Compound	Space group	Theory	Result	experiment
bismuth oxide	P-1	HSE	computed direct gap E_g^dir 3.60 eV	Bi2O3 (β, tetragonal, P-421c): band gap = 2.58 eV
YCd2Ga	Pmma	r²SCAN	magnetic moment per atom 0.0 μB/atom	-
CsSbSe2	P-3m1	r²SCAN	magnetic moment per atom 0.0 μB/atom	-
Sr4ThC9	Im-3m	HSE	position of the strongest Raman peak above 50 cm⁻¹ (HSE06) 396 1/cm; Raman scattering efficiency of the strongest peak above 50 cm⁻¹ (HSE06) 1856.0 10⁻⁹ per cm and steradian; sum of HSE06 scattering efficiencies of all Raman peaks above 50 cm⁻¹ excluding longitudinal optical phonons 2002.1 10⁻⁹ per cm and steradian; integrated intensity of the strongest Raman mode normalized to the total spectral area, calculated with HSE06 93 %; ω_max(Γ) in HSE06 without LO-TO splitting 1570 1/cm	-